First-principles data

Q: What does HSE06 give for tetragonal SrPt2ZnMg (I-4m2)?
A: The calculated E_g is 0.00 eV.

Q: What does RS-DDH give for NiNb2O6 (C2/m)?
A: The calculated E_g is 4.05 eV.
In the lab, NiNb2O6 (columbite-type orthorhombic, Pbcn) shows a band gap of 2.2 eV.

Task: estimate the HSE06 result for rhombohedral Zr2Ir3In2 (R-3m).
Answer: calculated E_g 0.00 eV

Task: estimate the HSE06 result for orthorhombic RhPtAl2 (Cmmm).
Answer: calculated E_g 0.00 eV

Q: What does r2SCAN give for tetragonal Cs3ScF6 (I4/m)?
A: The calculated E_g is 7.24 eV.

Task: estimate the HSE06 result for triclinic CuInPbTe3Se (P1) (remark: doubtful).
Answer: calculated E_g 0.37 eV

Task: estimate the HSE06 result for monoclinic CdBe3S2Te2 (Pm).
Answer: calculated E_g 2.27 eV

Task: estimate the WC result for tetragonal PdNi2Al (P4/mmm) (under 7.5 GPa).
Answer: calculated E_g 0.00 eV

Q: What does TPSSh give for trigonal GaAl5SbAs5 (P3m1) (-4.5% biaxial strain parallel to (0001))?
A: The calculated E_g is 0.50 eV.

Q: What does HSE06+D3(BJ) give for 3R-WS2 (R3m)?
A: The calculated E_g is 1.57 eV.
Experimentally, it has an optical gap of 2.07 eV (3R).

Q: What does PBEsol give for rhombohedral Na2PbSe2O8 (R-3m)?
A: The calculated E_g is 3.22 eV.

Task: estimate the N12-SX result for orthorhombic Sc2SiGe (Amm2) (sheared by +2.25% between the [010] and [001] axes).
Answer: calculated E_g 0.00 eV

Q: What does DD-RSH-CAM give for trigonal Pb2CdI6 (P-31m) (-2.25% biaxial strain parallel to (0001))?
A: The calculated E_g is 3.60 eV.

Q: What does HSE06+D3(BJ) give for monoclinic AuAsS2 (Cm)?
A: The calculated E_g is 0.49 eV.

Task: estimate the HSE06 result for trigonal InAuNiSn (P3m1) (+1.5% equibiaxial strain in (11-20), other strain components zero).
Answer: calculated E_g 0.00 eV

Task: estimate the HSE06 result for La2Cu2Sn (Immm).
Answer: calculated E_g 0.00 eV